Simulation summary

When the initial uptake of tris(acetylacetonato)ruthenium with no inhibitor on bare Ru(0001) versus amorphous TiO2 with 4.1 OH per nm² (precursor at 10 Pa) is calculated with transition-state theory on rev-vdW-DF2//r²SCAN+rVV10 (no better than guessing on published processes) (remark: this method missed its lab check on sticking probabilities; first steps on ideal surfaces, not a film's selectivity; one patch of a glass that a learned potential made; this approach missed its lab check on selectivity; uptake on Ru(0001) may be too high; uptake on TiO2 may be too high), the log10 uptake rate on Ru(0001) minus log10 uptake rate on TiO2 at 150 °C is 9.5, the log10 uptake rate on Ru(0001) minus log10 uptake rate on TiO2 at 250 °C is 9.2 and the log10 uptake rate on Ru(0001) minus log10 uptake rate on TiO2 at 350 °C is 9.1.